Relaxed structures from a DFT study of these cases:
- an O vacancy with added S near the interface of amorphous Al2O3 on amorphous InGa3Zn2O8
- an O vacancy near the interface of amorphous Al2O3 on amorphous InGa3Zn2O8

They can include metastable forms and reference structures, such as a clean host or a free molecule. Learned potentials proposed many of the starting structures, and made any amorphous part.

A periodic cell (Al52Ga30In10O157SZn20, charge +5, net moment 1 μB), relaxed in r2SCAN:
270
Lattice="11 0 0 0 11 0 0 0 25.3497" pbc="T T T"
O 7.902 9.402 0.181
Ga 8.299 3.884 0.279
O 0.3 9.894 0.292
O 5.485 7.086 0.351
In 2.499 3.862 0.477
Zn 7.614 0.349 0.671
Zn 3.661 0.637 0.697
Ga 5.521 5.198 0.917
Ga 9.601 9.085 0.93
Ga 3.417 7.274 0.991
O 8.924 5.458 1.086
O 5.913 3.222 1.19
O 3.672 5.411 1.213
O 1.525 7.71 1.21
In 10.977 6.175 1.273
O 3.058 2.251 1.665
O 8.963 2.813 1.655
Zn 10.893 2.838 1.741
O 3.297 10.08 1.733
O 0.411 0.975 1.799
Zn 1.454 9.664 1.922
O 6.269 0.344 2.103
O 9.001 10.555 2.104
O 0.791 4.432 2.295
O 9.831 7.768 2.323
Ga 6.027 2.068 2.589
O 6.025 5.523 2.725
Zn 8.259 6.376 2.711
O 3.979 7.783 2.721
O 7.182 8.014 2.809
Ga 10.303 0.339 3.149
Zn 8.618 3.651 3.314
Ga 5.637 7.267 3.344
Ga 2.81 1.951 3.43
Ga 3.867 9.859 3.442
In 7.273 9.991 3.368
O 0.353 9.776 3.605
O 4.633 2.523 3.815
Zn 4.759 4.555 3.801
O 0.919 6.689 3.821
O 7.226 2.387 3.975
Ga 1.264 4.799 4.035
Ga 10.67 8.024 3.957
O 2.848 0.305 4.16
Zn 2.771 7.111 4.19
O 9.973 1.791 4.273
O 8.671 5.248 4.291
O 5.441 9.761 4.378
O 1.737 2.923 4.519
O 3.114 5.207 4.62
O 8.577 10.612 4.897
O 2.979 8.845 4.976
Zn 1.598 10.228 5.106
Ga 8.301 1.458 5.219
O 5.285 7.201 5.152
Ga 5.504 2.438 5.494
O 5.878 4.253 5.562
O 9.99 7.909 5.641
Zn 10.668 2.903 5.748
O 0.503 4.671 5.771
Ga 4.643 8.805 5.919
O 6.66 1.185 6.209
In 7.777 4.967 6.2
Zn 4.773 5.812 6.316
In 2.434 3.779 6.418
O 8.747 2.853 6.481
Zn 10.664 6.215 6.583
In 9.01 9.452 6.612
O 4.032 2.353 6.652
O 0.524 10.176 6.678
O 4.504 10.398 6.971
O 6.996 9.06 7.189
O 0.885 2.401 7.313
Ga 6.296 10.749 7.336
Zn 1.485 0.571 7.537
O 1.172 6.963 7.547
O 3.605 5.001 7.645
O 9.116 5.702 7.56
O 6.28 5.954 7.628
O 4.157 7.963 7.656
Ga 0.737 8.671 7.791
O 8.72 0.164 7.908
Ga 4.375 1.767 8.344
In 7.892 2.102 8.371
Zn 2.838 6.637 8.501
O 9.97 8.845 8.581
Ga 3.783 9.663 8.582
O 6.02 1.01 8.739
In 6.1 7.743 8.721
O 2.99 0.667 8.793
Ga 5.356 4.734 8.817
O 1.996 9.292 8.94
Ga 0.159 2.577 9.007
O 7.018 3.881 9.033
Zn 8.704 4.937 9.261
O 0.112 0.732 9.515
O 4.386 3.193 9.538
O 9.495 3.032 9.581
Ga 9.517 10.646 9.558
O 5.302 9.507 9.667
O 1.314 3.788 9.776
O 4.704 6.218 9.8
Ga 9.44 7.765 10.049
O 7.613 7.523 10.226
Zn 1.717 10.924 10.157
O 9.922 6.056 10.447
Zn 6.231 0.014 10.525
O 8.154 0.656 10.452
Ga 2.896 3.246 10.538
O 2.076 6.728 10.633
O 9.794 9.332 11.055
In 0.637 5.202 11.234
O 2.747 9.872 11.284
Ga 3.943 6.124 11.458
O 2.559 1.759 11.603
In 9.129 2.127 11.571
Ga 2.14 8.258 11.672
O 2.992 4.533 11.914
Zn 7.174 6.844 11.909
O 8.005 4.14 11.965
O 5.386 0.571 12.18
O 10.859 3.217 12.269
O 5.62 5.871 12.341
O 10.522 0.61 12.402
Zn 3.641 0.016 12.474
Ga 1.099 1.436 12.727
O 3.559 7.543 12.676
Ga 10.454 9.772 12.729
O 0.696 8.342 12.904
Zn 3.338 3.049 13.248
S 8.409 4.568 13.349
O 8.007 1.738 13.378
O 5.188 3.138 13.381
O 0.336 5.511 13.37
O 2 0.015 13.596
Ga 6.164 1.436 13.592
O 8.039 7.463 13.645
Al 5.477 4.814 13.681
O 1.627 2.674 14.046
Al 0.209 3.796 13.953
Al 0.697 7.054 14.147
O 7.173 4.72 14.272
Al 3.811 7.554 14.411
Ga 6.993 8.82 14.374
O 9.748 10.172 14.422
O 6.639 10.55 14.447
Ga 9.139 0.983 14.617
O 4.343 5.695 14.84
O 10.21 2.566 15.045
O 2.199 6.79 14.999
O 5.631 7.704 15.013
O 3.475 9.221 15.114
Al 8.852 6.906 15.216
Al 2.193 10.498 15.245
O 10.464 7.576 15.266
O 5.653 1.639 15.449
O 3.327 3.571 15.665
O 0.811 4.293 15.748
Al 2.557 5.217 15.774
Al 1.835 2.626 15.907
O 8.316 8.517 16.009
Al 10.124 9.234 15.982
O 2.441 1.008 16.124
O 8.991 5.348 16.082
O 0.8 9.816 16.106
Al 6.513 0.266 16.191
O 8.341 0.489 16.223
Al 5.354 6.26 16.271
Al 4.837 2.933 16.382
Al 9.925 3.78 16.393
O 5.766 4.467 16.626
Al 4.207 9.151 16.75
O 8.257 3.101 16.831
O 5.861 9.715 16.826
Al 7.491 4.689 17.076
O 6.891 6.617 17.137
O 4.246 7.411 17.169
Al 6.995 8.419 17.163
O 2.667 5.362 17.547
O 3.058 10.117 17.576
Al 8.217 1.562 17.653
O 4.3 2.139 17.833
O 1.614 2.662 17.771
Al 1.291 9.65 17.847
Al 2.862 0.967 18.002
O 6.601 0.995 17.96
O 10.386 3.522 18.139
O 10.336 9.208 18.117
O 1.548 7.95 18.229
Al 2.975 6.939 18.335
Al 1.411 4.394 18.43
O 0.257 5.722 18.52
O 1.111 0.296 18.576
O 9.561 0.975 18.608
Al 0.114 1.901 18.648
O 7.877 4.884 18.788
O 7.212 8.491 18.827
Al 10.928 7.441 18.997
Al 9.669 5.058 19.106
Al 7.498 6.71 19.105
Al 5.298 1.545 19.23
O 9.233 6.872 19.159
Al 9.601 10.333 19.401
O 3.577 0.755 19.7
O 4.83 9.124 19.747
O 3.582 6.71 19.941
Al 6.496 9.734 19.943
O 1.995 4.279 20.147
O 6.112 6.295 20.114
O 6.159 2.901 20.167
O 0.647 1.932 20.312
O 8.174 10.24 20.353
Al 1.157 0.157 20.497
O 5.996 0.434 20.476
O 2.116 9.64 20.477
Al 6.099 4.601 20.727
O 0.368 7.396 20.712
Al 3.804 10.21 20.729
O 9.979 4.661 20.759
O 10.615 10.347 20.797
Al 5.076 7.635 20.938
Al 3.03 5.468 21.011
Al 1.448 3.036 21.347
Al 6.789 1.707 21.538
O 4.432 4.508 21.487
O 6.531 8.72 21.494
Al 1.82 8.152 21.604
Al 0.207 5.801 21.695
O 3.665 8.428 21.933
O 8.43 2.395 21.953
Al 7.874 9.702 22.039
O 7.299 4.887 22.051
O 1.954 6.286 22.109
Al 8.967 4.231 22.178
O 1.213 0.366 22.268
O 2.802 2.41 22.305
O 4.091 10.959 22.435
O 0.607 4.029 22.482
Al 10.798 10.224 22.641
Al 4.242 3.288 22.738
O 7.194 0.184 22.823
O 5.762 2.426 22.838
O 9.846 5.98 22.84
O 5.218 6.677 22.773
O 9.304 9.084 22.807
Al 2.655 0.781 23.079
O 0.941 8.842 23.068
Al 6.642 5.86 23.399
Al 4.3 8.002 23.528
Al 5.518 10.877 23.524
Al 8.806 1.718 23.567
Al 9.353 7.469 23.6
O 10.143 0.574 23.891
O 9.373 3.597 23.948
O 7.652 7.177 24.003
Al 0.133 3.963 24.145
O 5.51 9.201 24.111
O 4.152 3.525 24.463
O 2.961 7.955 24.634
O 2.213 0.517 24.718
O 6.659 4.63 24.736
Al 5.807 2.615 24.768
Al 1.142 8.376 24.812
O 5.196 0.906 24.902
O 7.624 1.98 24.879
O 0.982 5.193 25.027
O 10.369 7.687 25.02
O 0.635 2.6 25.14
Al 6.675 8.246 25.071
Al 0.526 0.747 25.286

A periodic cell (Al52Ga30In10O157SZn20, charge +6), relaxed in r2SCAN:
270
Lattice="11 0 0 0 11 0 0 0 25.3497" pbc="T T T"
O 7.878 9.395 0.178
Ga 8.285 3.884 0.261
O 0.287 9.894 0.296
In 2.497 3.867 0.444
O 5.481 7.085 0.364
Zn 7.547 0.332 0.669
Zn 3.648 0.653 0.699
Ga 5.518 5.206 0.912
Ga 9.578 9.098 0.924
Ga 3.398 7.265 1.008
O 8.871 5.478 1.064
O 5.895 3.233 1.186
O 3.665 5.405 1.222
In 10.929 6.179 1.248
O 1.505 7.702 1.215
O 3.04 2.276 1.67
O 8.953 2.837 1.652
Zn 10.892 2.873 1.734
O 0.395 1.005 1.77
O 3.259 10.173 1.837
Zn 1.445 9.634 1.915
O 6.223 0.356 2.129
O 8.95 10.56 2.103
O 0.72 4.492 2.336
O 9.8 7.774 2.319
Ga 5.979 2.088 2.585
O 6.007 5.55 2.731
Zn 8.216 6.421 2.68
O 3.947 7.82 2.731
O 7.141 8.055 2.88
Ga 10.275 0.366 3.086
Zn 8.58 3.708 3.278
Ga 2.768 1.998 3.432
Ga 5.591 7.283 3.354
In 7.224 10.027 3.409
Ga 3.826 9.979 3.539
O 0.301 9.794 3.567
O 4.6 2.562 3.824
Zn 4.714 4.589 3.777
O 0.917 6.764 3.904
O 7.175 2.422 3.982
Ga 10.615 8.048 3.96
Ga 1.241 4.883 4.059
O 9.967 1.812 4.212
Zn 2.773 7.184 4.23
O 2.786 0.402 4.275
O 8.672 5.299 4.252
O 1.701 2.995 4.51
O 5.394 9.909 4.5
O 3.105 5.256 4.634
O 8.515 10.677 4.925
O 2.93 8.935 5.033
Zn 1.469 10.27 5.071
Ga 8.317 1.525 5.172
O 5.203 7.291 5.166
Ga 5.537 2.511 5.474
O 5.893 4.325 5.55
Zn 10.729 2.923 5.653
O 9.965 7.976 5.66
O 0.534 4.732 5.836
Ga 4.589 8.891 5.972
In 7.814 5.057 6.165
O 6.701 1.302 6.304
Zn 4.786 5.851 6.311
O 8.793 2.942 6.383
In 2.455 3.804 6.409
Zn 10.726 6.318 6.608
In 9.058 9.575 6.63
O 0.377 10.302 6.634
O 4.072 2.381 6.66
O 4.461 10.498 7.143
O 0.901 2.301 7.189
O 7.026 9.156 7.242
Zn 1.802 0.583 7.39
Ga 6.289 10.821 7.368
O 9.136 5.827 7.529
O 3.614 5.035 7.647
O 6.309 6.026 7.597
O 1.195 7.148 7.621
O 4.18 7.985 7.7
Ga 0.743 8.853 7.756
O 8.768 0.252 7.993
In 7.895 2.195 8.214
Ga 4.472 1.898 8.38
Zn 2.84 6.618 8.508
O 2.082 9.886 8.542
In 6.231 7.766 8.746
O 10.017 8.93 8.667
Ga 3.89 9.547 8.7
O 6.056 1.045 8.815
Ga 5.43 4.807 8.829
Ga 0.211 2.541 8.865
O 2.809 1.407 9.028
O 7.1 3.959 8.96
Zn 8.801 4.994 9.199
O 9.538 3.075 9.386
O 4.528 3.317 9.604
Ga 9.512 10.637 9.624
O 1.292 3.796 9.669
O 4.798 6.296 9.799
O 5.381 9.481 9.764
O 10.994 0.887 9.884
Zn 1.747 0.112 10.129
Ga 9.541 7.782 10.133
Ga 2.858 3.06 10.31
O 7.707 7.531 10.289
O 10.01 6.05 10.443
Zn 6.275 0.034 10.584
O 8.182 0.552 10.644
O 2.114 6.775 10.553
O 9.945 9.348 11.143
O 2.733 9.798 11.067
In 0.743 5.177 11.196
In 9.365 2.111 11.281
Ga 3.981 6.065 11.412
O 2.501 1.725 11.65
O 2.927 4.5 11.741
Ga 2.159 8.226 11.698
Zn 7.212 6.73 11.92
O 8.02 3.773 12.01
O 5.293 0.508 12.204
O 10.941 3.161 12.243
O 5.643 5.752 12.312
Zn 3.517 10.955 12.374
O 3.601 7.499 12.638
O 10.286 0.706 12.787
Ga 1.007 1.461 12.762
Ga 10.529 9.758 12.841
O 0.754 8.292 12.947
Zn 3.263 3.083 13.076
O 0.29 5.479 13.342
O 5.09 3.074 13.408
S 8.247 3.649 13.49
O 1.822 10.893 13.504
Ga 5.966 1.36 13.652
O 7.865 2.078 13.714
Al 5.475 4.737 13.681
O 8.048 7.346 13.651
O 1.637 2.675 14.046
Al 0.204 3.792 13.958
O 7.187 4.475 14.198
Al 0.7 6.989 14.166
Al 3.839 7.511 14.379
Ga 7.055 8.789 14.366
O 6.767 10.565 14.379
O 9.752 10.02 14.506
Ga 9.31 0.891 14.623
O 4.385 5.665 14.816
O 2.229 6.735 14.968
O 5.648 7.7 14.986
O 3.471 9.206 15.046
O 10.302 2.486 15.118
Al 8.86 6.832 15.206
Al 2.154 10.45 15.19
O 10.482 7.477 15.312
O 5.576 1.549 15.478
O 3.305 3.557 15.697
O 0.794 4.299 15.743
Al 2.538 5.184 15.796
Al 1.82 2.592 15.892
O 8.309 8.441 16.002
O 2.421 0.961 16.064
O 8.962 5.283 16.06
Al 10.15 9.119 16.069
O 0.825 9.736 16.108
Al 6.562 0.24 16.183
O 8.376 0.487 16.192
Al 5.352 6.219 16.264
Al 4.805 2.902 16.386
Al 9.94 3.752 16.416
O 5.769 4.418 16.606
Al 4.219 9.137 16.682
O 8.266 3.067 16.831
O 5.881 9.687 16.756
Al 7.486 4.646 17.086
O 6.874 6.568 17.139
O 4.244 7.397 17.131
Al 6.977 8.368 17.145
Al 8.24 1.529 17.647
O 2.67 5.348 17.56
O 3.088 10.088 17.552
O 4.295 2.098 17.834
O 1.611 2.629 17.75
Al 1.333 9.616 17.844
O 6.622 0.956 17.944
Al 2.869 0.926 17.988
O 10.325 9.164 18.086
O 10.387 3.488 18.155
O 1.553 7.919 18.233
Al 2.995 6.929 18.334
Al 1.415 4.365 18.434
O 0.249 5.688 18.508
O 1.125 0.261 18.558
O 9.577 0.932 18.598
Al 0.124 1.864 18.639
O 7.874 4.853 18.794
O 7.203 8.465 18.806
Al 10.934 7.401 18.996
Al 9.666 5.028 19.113
Al 7.496 6.686 19.107
Al 5.3 1.507 19.226
O 9.231 6.845 19.154
Al 9.601 10.293 19.391
O 3.579 0.715 19.693
O 4.832 9.095 19.746
O 3.589 6.691 19.941
Al 6.497 9.702 19.937
O 1.995 4.256 20.146
O 6.112 6.272 20.114
O 6.154 2.873 20.158
O 0.659 1.901 20.3
O 8.178 10.203 20.343
Al 1.165 0.128 20.488
O 6.006 0.406 20.468
O 2.115 9.607 20.459
Al 6.098 4.575 20.715
O 0.365 7.367 20.71
Al 3.803 10.176 20.73
O 9.976 4.641 20.766
O 10.622 10.314 20.78
Al 5.075 7.612 20.942
Al 3.031 5.447 21.008
Al 1.443 3.011 21.342
Al 6.786 1.686 21.531
O 4.434 4.487 21.48
O 6.533 8.694 21.491
Al 1.815 8.129 21.6
Al 0.208 5.778 21.7
O 3.657 8.418 21.931
O 8.423 2.376 21.951
O 7.292 4.867 22.044
Al 7.87 9.683 22.034
O 1.957 6.268 22.108
Al 8.956 4.206 22.176
O 1.213 0.336 22.26
O 2.796 2.386 22.297
O 4.09 10.944 22.432
O 0.612 4.013 22.479
Al 10.794 10.205 22.631
Al 4.237 3.263 22.724
O 7.197 0.168 22.823
O 5.754 2.396 22.834
O 5.202 6.666 22.774
O 9.302 9.07 22.803
O 9.851 5.961 22.85
Al 2.651 0.76 23.073
O 0.935 8.82 23.065
Al 6.632 5.846 23.383
Al 4.285 7.996 23.528
Al 5.514 10.871 23.523
Al 8.79 1.692 23.566
Al 9.345 7.455 23.594
O 10.143 0.565 23.882
O 9.363 3.584 23.945
O 7.641 7.165 23.988
Al 0.12 3.963 24.136
O 5.498 9.193 24.105
O 4.143 3.509 24.45
O 2.211 0.507 24.718
O 6.64 4.619 24.722
O 2.956 7.962 24.653
Al 5.801 2.613 24.761
Al 1.129 8.372 24.811
O 5.2 0.893 24.916
O 7.612 1.972 24.882
O 0.966 5.194 25.028
O 10.351 7.69 25.019
O 0.641 2.608 25.131
Al 6.663 8.234 25.053
Al 0.518 0.751 25.272

A periodic cell (Al52Ga30In10O157SZn20, charge +4), relaxed in r2SCAN:
270
Lattice="11 0 0 0 11 0 0 0 25.3497" pbc="T T T"
O 7.931 9.384 0.203
Ga 8.311 3.876 0.322
O 0.332 9.888 0.34
O 5.506 7.064 0.358
In 2.514 3.844 0.506
Zn 7.656 0.334 0.679
Zn 3.709 0.604 0.727
Ga 5.535 5.176 0.934
Ga 3.42 7.253 1.035
Ga 9.628 9.067 0.957
O 8.944 5.445 1.117
O 5.936 3.192 1.205
O 3.689 5.392 1.233
O 1.536 7.697 1.247
In 10.991 6.163 1.291
O 3.091 2.226 1.671
O 8.972 2.791 1.68
O 0.443 0.973 1.847
Zn 10.899 2.827 1.789
O 3.337 10.049 1.758
Zn 1.493 9.649 1.965
O 6.286 0.309 2.085
O 9.031 10.542 2.117
O 0.812 4.424 2.299
O 9.847 7.745 2.341
Ga 6.035 2.027 2.597
O 6.043 5.492 2.736
O 3.999 7.756 2.746
Zn 8.283 6.335 2.77
O 7.202 7.982 2.804
Ga 10.328 0.308 3.183
Ga 2.821 1.923 3.432
Zn 8.617 3.588 3.366
Ga 5.659 7.237 3.352
In 7.295 9.963 3.358
Ga 3.901 9.828 3.477
O 0.379 9.75 3.627
O 4.645 2.484 3.818
Zn 4.785 4.516 3.818
O 0.962 6.685 3.834
O 7.23 2.315 3.988
Ga 1.288 4.792 4.039
Ga 10.696 8 3.969
O 2.863 0.279 4.159
O 9.961 1.762 4.279
O 8.65 5.186 4.336
Zn 2.81 7.1 4.263
O 5.485 9.751 4.391
O 1.742 2.909 4.494
O 3.134 5.182 4.621
O 8.594 10.557 4.904
O 3.049 8.838 5.007
O 5.298 7.174 5.15
Zn 1.649 10.192 5.134
Ga 8.294 1.392 5.251
Ga 5.499 2.382 5.508
O 5.87 4.2 5.572
O 9.922 7.818 5.597
Zn 10.646 2.892 5.738
O 0.494 4.646 5.75
Ga 4.745 8.797 5.97
O 6.649 1.138 6.231
In 7.746 4.913 6.269
Zn 4.75 5.791 6.299
In 2.421 3.733 6.411
O 8.758 2.774 6.502
O 4.008 2.307 6.631
Zn 10.633 6.166 6.588
In 8.909 9.306 6.587
O 0.51 10.107 6.641
O 4.521 10.4 7.009
O 6.864 8.953 7.107
O 0.886 2.376 7.261
O 1.181 6.947 7.448
Ga 6.337 10.706 7.411
Zn 1.403 0.521 7.532
O 3.58 4.972 7.616
O 9.106 5.659 7.594
O 6.242 5.949 7.606
O 4.126 7.953 7.667
Ga 0.717 8.632 7.78
O 8.508 0.006 7.897
Ga 4.332 1.696 8.316
In 7.861 2.042 8.388
Zn 2.807 6.611 8.482
O 9.925 8.764 8.503
Ga 3.742 9.65 8.589
O 2.93 0.624 8.784
O 5.975 0.988 8.772
Ga 5.316 4.69 8.769
In 6.043 7.689 8.777
Ga 0.131 2.543 8.944
O 6.989 3.852 8.879
O 1.948 9.238 8.976
O 0.053 0.647 9.278
Zn 8.665 4.874 9.311
O 9.48 2.982 9.52
O 4.364 3.149 9.49
Ga 9.444 10.596 9.525
O 1.305 3.715 9.735
O 5.273 9.488 9.679
O 4.671 6.167 9.76
Ga 9.39 7.69 9.978
O 7.583 7.426 10.224
Zn 1.614 10.937 10.157
O 8.118 0.653 10.408
O 9.948 6.009 10.394
Ga 2.897 3.208 10.516
O 2.048 6.712 10.501
Zn 6.178 0.015 10.556
O 9.7 9.281 10.96
In 0.672 5.169 11.169
O 2.67 9.915 11.29
Ga 3.949 6.113 11.434
Ga 2.085 8.258 11.51
O 2.561 1.764 11.616
In 9.088 2.128 11.555
O 7.966 3.948 11.742
O 2.948 4.539 11.845
O 10.65 0.552 12.015
Zn 7.345 6.71 11.986
O 5.337 0.55 12.212
O 10.874 3.138 12.254
O 5.593 5.91 12.301
Zn 3.557 0.059 12.491
O 3.442 7.536 12.582
Ga 10.466 9.805 12.567
Ga 1.05 1.496 12.699
O 0.647 8.331 12.771
S 8.356 4.846 12.973
O 7.98 1.696 13.34
Zn 3.281 3.134 13.266
O 5.136 3.156 13.341
O 0.388 5.479 13.272
O 1.897 0.063 13.621
Ga 6.129 1.501 13.583
Al 5.532 4.822 13.624
O 7.927 7.662 13.78
Al 0.118 3.819 13.916
Al 0.629 7.036 14.023
O 1.584 2.72 14.061
O 7.231 4.702 14.149
Ga 6.714 8.916 14.213
O 9.81 10.341 14.249
Al 3.652 7.593 14.311
O 6.571 10.643 14.455
Ga 9.081 1.084 14.637
O 4.3 5.702 14.755
O 5.382 7.833 14.824
O 10.155 2.629 15.039
O 2.114 6.804 14.952
O 10.363 7.599 15.056
O 3.336 9.246 15.099
Al 2.107 10.545 15.269
Al 8.681 7.016 15.364
O 5.677 1.739 15.474
Al 10.144 9.279 15.648
O 3.319 3.613 15.681
O 0.792 4.323 15.765
Al 2.528 5.256 15.765
Al 1.826 2.674 15.911
O 2.404 1.045 16.141
O 9.072 5.384 16.057
Al 5.366 6.357 16.069
Al 6.497 0.323 16.196
O 8.318 0.57 16.213
O 8.557 8.723 16.224
O 0.716 9.851 16.171
Al 4.853 3.035 16.397
Al 9.953 3.851 16.41
O 7.053 6.776 16.507
O 5.785 4.59 16.603
Al 4.199 9.156 16.677
O 5.882 9.71 16.776
O 8.284 3.178 16.93
Al 7.539 4.808 16.958
O 4.323 7.415 17.146
Al 7.108 8.486 17.13
O 2.625 5.405 17.546
O 3.076 10.143 17.556
Al 8.23 1.601 17.668
O 4.332 2.192 17.837
O 1.629 2.703 17.787
Al 1.281 9.656 17.914
Al 2.877 1.001 17.999
O 6.619 0.992 17.979
O 10.451 3.606 18.177
Al 3.056 6.95 18.334
O 1.656 7.975 18.293
Al 1.325 4.465 18.411
O 0.198 5.851 18.508
O 10.523 9.21 18.489
O 1.156 0.333 18.633
O 9.587 1.013 18.625
Al 0.152 1.94 18.669
O 7.912 5.175 18.651
O 7.098 8.379 18.804
Al 9.672 5.174 19.146
Al 10.988 7.544 19.135
Al 5.332 1.567 19.226
Al 7.592 6.807 19.436
Al 9.655 10.392 19.483
O 9.291 6.978 19.557
O 3.629 0.798 19.69
O 4.812 9.135 19.806
Al 6.482 9.713 19.938
O 3.635 6.701 19.959
O 6.223 2.912 20.181
O 1.937 4.347 20.157
O 6.13 6.27 20.227
O 0.66 1.962 20.345
O 8.171 10.168 20.305
O 6.02 0.433 20.478
Al 1.143 0.198 20.572
O 2.132 9.7 20.583
Al 3.821 10.289 20.725
Al 6.087 4.578 20.806
O 9.992 4.641 20.767
O 0.496 7.391 20.814
O 10.566 10.485 20.939
Al 3.035 5.477 21.022
Al 5.059 7.628 20.976
Al 1.464 3.067 21.361
O 4.418 4.484 21.496
O 6.578 8.662 21.477
Al 6.818 1.688 21.565
Al 0.266 5.791 21.742
Al 1.882 8.172 21.699
O 8.465 2.373 21.991
O 3.694 8.384 22.008
Al 7.905 9.678 22.021
O 7.335 4.863 22.091
Al 9.012 4.217 22.198
O 2.018 6.246 22.204
O 1.221 0.414 22.347
O 2.813 2.424 22.326
O 4.107 10.966 22.449
O 0.599 4.016 22.514
Al 10.816 10.257 22.727
O 7.19 0.145 22.802
O 5.785 2.442 22.845
Al 4.253 3.289 22.769
O 5.247 6.627 22.834
O 9.322 9.082 22.837
O 9.879 5.972 22.861
Al 2.683 0.796 23.123
O 0.973 8.873 23.134
Al 6.684 5.838 23.44
Al 5.535 10.84 23.531
Al 8.861 1.744 23.614
Al 9.385 7.464 23.617
Al 4.334 7.941 23.595
O 10.158 0.572 23.976
O 9.396 3.591 23.987
O 7.69 7.159 24.033
O 5.541 9.172 24.127
Al 0.155 3.956 24.184
O 4.176 3.512 24.493
O 2.982 7.943 24.685
O 2.248 0.515 24.764
Al 5.831 2.594 24.781
O 6.69 4.61 24.77
O 5.212 0.888 24.893
O 7.641 1.958 24.89
Al 1.169 8.376 24.86
O 1.007 5.19 25.048
O 10.396 7.683 25.041
Al 6.707 8.225 25.098
O 0.659 2.595 25.179
Al 0.564 0.743 25.343
